Compound & System & Method & Remark & Critical recoil energy [eV] & Threshold recoil energy normalized to the frozen-atom removal energy \\
\hline
Si(110):H (1 H per top Si) + 3.2 HF/nm² & recoil ejection of SiH2F from the surface, entire SiH$_2$F fragment knocked perpendicularly away from the surface, initially held by 1 Si–Si bond with its Si atom 0.95 Å lower than the highest atom, lateral cell area 1.25 nm², 0 K & r²SCAN molecular dynamics & this method missed its lab check on differences between elements' cohesive energies; the threshold for a recoil of one of its atoms alone could be quite different & 5.04 & 1.66 \\
bare (001)-oriented monoclinic HfO$_2$, reconstructed & recoil ejection of O from the surface, O sitting 1.59 Å below the top atom, 3-fold coordinated to substrate Hf, kicked straight out along the normal, lateral cell area 1.06 nm², 0 K & r²SCAN molecular dynamics & not checked against measurements & 12.0 & 1.22 \\